Simulation summary

| Compound | Space group | Case | Functional | Result |
|---|---|---|---|---|
| Ir5RhSi4 | C2/m | +3.6% biaxial strain in the (001) plane | optB86b-vdW | near-Fermi-level density of states (DOS, window half-width ≈ 0.2 eV) 0.243 states/eV per atom |
| PdPt2Al3 intermetallic | P4/mmm, tetragonal | lattice parameters set to PdNi2Al3 values | rev-vdW-DF2 | near-Fermi-level density of states (DOS, window half-width ≈ 0.2 eV) 0.299 states/eV per atom |
| Y4LaAl5 intermetallic | P4/mmm, tetragonal | lattice parameters set to Y4ScAl5 values | AM05 | near-Fermi-level density of states (DOS, window half-width ≈ 0.2 eV) 0.336 states/eV per atom |
| CaCo2SiGe | I4mm | - | optPBE-vdW | near-Fermi-level density of states (DOS, window half-width ≈ 0.2 eV) 0.453 states/eV per atom |
| L12 Ni3Ge | Pm-3m | -0.8% uniaxial strain along [111] | WC | near-Fermi-level density of states (DOS, window half-width ≈ 0.2 eV) 0.590 states/eV per atom; Fermi velocity averaged over the Fermi surface 1.448 10⁵ m/s |
| Ta3ZrW2 | P4/mmm | - | optB88-vdW | near-Fermi-level density of states (DOS, window half-width ≈ 0.2 eV) 0.997 states/eV per atom |
| scandium hafnium nitride Sc2HfN2 | Immm, orthorhombic | - | r2SCAN+rVV10 | near-Fermi-level density of states (DOS, window half-width ≈ 0.2 eV) 0.480 states/eV per atom |
| Ta4Au intermetallic | I4/m, tetragonal | +1% equibiaxial strain in (110) | HISS | near-Fermi-level density of states (DOS, window half-width ≈ 0.2 eV) 0.664 states/eV per atom; E_strain 2.663 meV/atom; half-trace of the in-plane stress tensor (compression negative) 2.400 GPa |
| Mo3Al5 intermetallic | Cmmm, orthorhombic | lattice parameters set to Ta3Al5 values | r2SCAN | near-Fermi-level density of states (DOS, window half-width ≈ 0.2 eV) 0.738 states/eV per atom |
| Ca2La4CoNi3 intermetallic | Cm, monoclinic | (001)-plane biaxial strain: +2%, cell clamped out of plane | PBEsol | near-Fermi-level density of states (DOS, window half-width ≈ 0.2 eV) 0.867 states/eV per atom; E_strain 6.795 meV/atom; half-trace of the in-plane stress tensor (compression negative) 2.042 GPa |
| calcium zirconium antimonide CaZrSb | P4/nmm, tetragonal | - | rev-vdW-DF2 | near-Fermi-level density of states (DOS, window half-width ≈ 0.2 eV) 0.336 states/eV per atom |
| Lu2AlSi2 | Immm | - | HSE06 | near-Fermi-level density of states (DOS, window half-width ≈ 0.2 eV) 0.370 states/eV per atom |